{"formula": "Ba₂SnZrO₆", "sg": "P4/mmm", "xc": "DFT-PBEsol", "remark": "doubtful", "hole mass (harmonic mean over directions) [m_e]": 1.320}
{"formula": "CuBiTe₂", "sg": "P4̄m2", "xc": "DFT-PBEsol", "volume [Å³/atom]": 33.0}
{"formula": "Cu₃Ge", "sg": "Pm3̄m", "xc": "PET-OMat-S (machine-learned potential)", "longitudinal speed of sound in a polycrystal [km/s]": 4.208, "transverse speed of sound in a polycrystal [km/s]": 1.815, "elastic Debye temperature [K]": 261.1}
{"formula": "B2 FeCo", "sg": "Pm3̄m", "xc": "rev-vdW-DF2", "magnetic moment [μB/atom]": 2.21, "experiment": "saturation moment per atom 2.4 μB (nearly complete atomic order)"}